Computed values

1. YScCF2 (P3m1): r2SCAN meta-GGA (remark: signs depend on the cell's orientation) piezoelectric stress coefficient (e15) -0.09 C/m², piezoelectric stress coefficient (e22) -0.92 C/m², piezoelectric stress coefficient (e31) -0.28 C/m², piezoelectric stress coefficient (e33) -0.38 C/m²
2. Sr2MgP2 (Cmc21): r²SCAN+rVV10 and r²SCAN (remark: signs depend on the cell's orientation) piezoelectric stress coefficient (e15) -0.01 C/m², piezoelectric stress coefficient (e24) -0.34 C/m², piezoelectric stress coefficient (e31) 0.09 C/m², piezoelectric stress coefficient (e32) -0.36 C/m², piezoelectric stress coefficient (e33) 0.39 C/m²
3. Nb12MoO33 (P1): r2SCAN meta-GGA (remark: signs depend on the cell's orientation) piezoelectric stress coefficient (e31) 0.00 C/m², piezoelectric stress coefficient (e32) 0.00 C/m², piezoelectric stress coefficient (e33) -0.01 C/m², piezoelectric stress coefficient (e34) 0.00 C/m², piezoelectric stress coefficient (e35) 0.03 C/m², piezoelectric stress coefficient (e36) -0.04 C/m²
4. BiAlTeCl4 (I-4): r²SCAN+rVV10 and r²SCAN (remark: signs depend on the cell's orientation) piezoelectric stress coefficient (e14) -0.01 C/m², piezoelectric stress coefficient (e15) 0.00 C/m², piezoelectric stress coefficient (e31) 0.07 C/m², piezoelectric stress coefficient (e36) 0.07 C/m²
5. alpha-ZnP2: r2SCAN meta-GGA (remark: signs depend on the cell's orientation) piezoelectric stress coefficient (e14) 0.01 C/m²
6. ordered In0.875Al0.125P (F-43m): r²SCAN+rVV10 and r²SCAN (remark: signs depend on the cell's orientation) piezoelectric stress coefficient (e14) -0.04 C/m²
7. CaLaMgNbO6 (Cm): r2SCAN meta-GGA (remark: signs depend on the cell's orientation) piezoelectric stress coefficient (e31) -0.31 C/m², piezoelectric stress coefficient (e32) -0.17 C/m², piezoelectric stress coefficient (e33) -0.11 C/m², piezoelectric stress coefficient (e35) -0.19 C/m²
8. In3ZrF7 (P1): r²SCAN+rVV10 and r²SCAN (remark: signs depend on the cell's orientation) piezoelectric stress coefficient (e31) 0.10 C/m², piezoelectric stress coefficient (e32) 0.92 C/m², piezoelectric stress coefficient (e33) 0.24 C/m², piezoelectric stress coefficient (e34) -0.09 C/m², piezoelectric stress coefficient (e35) -0.05 C/m², piezoelectric stress coefficient (e36) 0.29 C/m²